Simulation summary

(110) Ni2CuSi surface (Fm-3m), spin polarization neglected by r2SCAN meta-GGA -> surface energy 1.7 J/m²
LiGaSn (P63mc), (0001) surface by r2SCAN meta-GGA -> surface energy 0.6 J/m²
NbTcOsAl (F-43m), (211) surface by r2SCAN meta-GGA -> surface energy 3.0 J/m²
(013) Sm4Re3Al5 surface (Amm2) by r2SCAN meta-GGA -> surface energy 1.6 J/m²
(100) La5ON4 surface (I4/m) by DFT (PBEsol) -> surface energy 0.9 J/m²
(001) CuHgSiPS2 surface (P21) by r2SCAN meta-GGA -> surface energy 0.2 J/m²
(310) CaCeV2O8 surface (I-4m2) by r2SCAN meta-GGA (remark: may be polar) -> surface energy 0.7 J/m²
V5NiRh2 (P-4m2), (201) surface by r2SCAN meta-GGA -> surface energy 2.7 J/m²
Cu2CdSiS4 (Pc), (010) surface by r2SCAN meta-GGA -> surface energy 0.4 J/m²
Nb3Se2S4 (P42/n), (110) surface by r2SCAN meta-GGA -> surface energy 0.4 J/m²
(001) Sc4V6C9 surface (Cm) by r2SCAN meta-GGA -> surface energy 1.5 J/m²
(112) ZnB12C2 surface (Imma) by r2SCAN meta-GGA -> surface energy 2.5 J/m²
KTl3In4Te8 (P422), (210) surface by r2SCAN+rVV10 -> surface energy 0.4 J/m²
(001) Sc17Mo3TcO36 surface (P1) by r2SCAN meta-GGA (remark: may be polar) -> surface energy 0.8 J/m²
Ta2Nb2WRe3 (Pn-3m), (111) surface by r2SCAN meta-GGA -> surface energy 3.5 J/m²
(110) ZrCu4Al surface (F-43m) by r2SCAN meta-GGA -> surface energy 1.7 J/m²
(0001) Mg2MoB4 surface (R-3m) by DFT-LDA -> surface energy 1.0 J/m²
(100) GaSi3C3N surface (Pmm2) by r2SCAN meta-GGA (remark: may be polar) -> surface energy 3.0 J/m²
(112) YHf2VO8 surface (I-42m) by r2SCAN meta-GGA -> surface energy 1.4 J/m²
Sr2La2Mg2TaSbO12 (P1), (11-2) surface by r2SCAN meta-GGA -> surface energy 1.5 J/m²
(110) Ca4InO surface (Cmcm) by r2SCAN+rVV10 -> surface energy 0.8 J/m²
MgTe (magnesium telluride) (P42/mnm), (100) facet by r2SCAN meta-GGA -> surface energy 0.3 J/m²
Ag5MgBeAl5Te12 (C2), (001) surface by r2SCAN meta-GGA -> surface energy 0.3 J/m²
(210) Rh2ZnAl surface (Fm-3m) by r2SCAN meta-GGA -> surface energy 2.4 J/m²
Na2Th2Ir5Si5 (Amm2), (001) surface by r2SCAN+rVV10 -> surface energy 0.4 J/m²
(100) HfGe2N4 surface (P4122) by r2SCAN meta-GGA -> surface energy 1.6 J/m²
(211) Nowotny–Juza LiMgAs surface by r2SCAN meta-GGA -> surface energy 0.9 J/m²
(111) SrLaSiO3N surface (Pnma) by r2SCAN meta-GGA -> surface energy 1.2 J/m²
HgBe2Te3 (Pmn21), (010) surface by r2SCAN+rVV10 -> surface energy 0.3 J/m²
(001) Rb3Sc8S12 surface (P2/m) by r2SCAN+rVV10 -> surface energy 0.3 J/m²
(311) Ti16NbRu15 surface (Fm-3m) by r2SCAN meta-GGA -> surface energy 3.0 J/m²
(01-11) Ba2CaB2N4 surface (R-3m) by r2SCAN+rVV10 -> surface energy 1.1 J/m²